Simulation summary

## BiLuO6RaSr in Pc, #7
r²SCAN results
volume: 15.3 Å³/atom